Compound; System; Theory; Remark; Stretched C-O bond length in the TS geometry (bond breaking) [Å]; ν_imag of the transition state (magnitude, slab frozen) [1/cm]; net charge on the adsorbate at the saddle point (Bader partitioning) [e]; Zero-point energy contribution to the forward activation barrier [eV]
reaction CH3OH* → CH3* + OH* on Ru(10-15) precovered with 2.4 Me-amd per nm²; 1.69 nm² cell, Me-amd: N,N'-dimethylacetamidinate; rev-vdW-DF2; -; 2.12; 423; -0.38; -0.16
bond scission in CH3OH* to give CH3* and OH* on Mo(110) with a pre-existing CO adlayer of density 7.1 nm⁻²; 1.12 nm² cell; rev-vdW-DF2; a lower path, on which other bonds change too, may exist; 2.15; 440; -0.26; -0.15
the reaction CH3C(O)CHC(CH2)O* → CH3CCHC(CH2)O* + O* on Ni/Si-terminated NiSi(010) (axes b < a < c); -; rev-vdW-DF2; -; 1.89; 276; -2.62; -0.08
dissociation step *COOH → *CO + *OH on the (110) facet of RuAl terminated by both Al and Ru; -; rev-vdW-DF2; the saddle is mainly another motion than the bond's breaking; 1.43; 83; -0.78; -0.05
CCHCHO* → CHCHC* + O* on Pt(111); -; rev-vdW-DF2; -; 2.51; 180; -0.78; -0.08